Simulation summary

The (10-10) facet of AuSn (P63/mmc) (NiAs-type structure, 18.9 Å slab, relaxed in the 1×1 cell, cut between atomic planes 1.26 Å apart, with Sn outermost on both sides, for the outermost Sn atom) was studied in r²SCAN, where its outward displacement from the bulk site equals -0.21 Å, its lateral displacement from the bulk site equals 0.00 Å, its Bader charge equals 0.58 e and its shortest Sn-Au distance equals 2.846 Å.
Within r²SCAN, the (01-12) facet of WC (P-6m2) (WC prototype, asymmetric slab 16.1 Å thick, relaxed (1×1) cell, interplanar gap at the cut 0.41 Å, C and W terminations, C site 2.03 Å beneath the outermost atom of the C-terminated surface) (remark: r2SCAN probably overstates the clean faces' magnetism) is found to have an outward displacement from the bulk site of -0.25 Å, a lateral displacement from the bulk site of 0.07 Å, a Bader charge of -1.29 e, a shortest C-W distance of 1.895 Å and an atomic magnetic moment of 0.01 μB.
Within r²SCAN, the (100) surface of BeSe (F-43m) (18.1 Å slab, relaxed in the 1×1 cell, cut between atomic planes 1.29 Å apart, with Se outermost on one side and Be on the other, on the side cut with Se outermost, for the outermost Se atom) (remark: may depend on the slab's thickness) is found to have an outward displacement from the bulk site of -0.03 Å, a lateral displacement from the bulk site of 0.00 Å, a Bader charge of -0.92 e, a shortest Se-Be distance of 2.209 Å and an atomic magnetic moment of 0.04 μB.
Within r²SCAN, the (001) facet of TiSi (Pnma) (FeB type, b < c < a, 20.0 Å slab relaxed in a 1×1 surface cell, cleaved between planes 1.28 Å apart, Ti-terminated on both sides, Ti atom 2.46 Å beneath the outermost atom) is found to have an outward displacement from the bulk site of -0.03 Å, a lateral displacement from the bulk site of 0.01 Å, a Bader charge of 1.22 e and a shortest Ti-Si distance of 2.573 Å.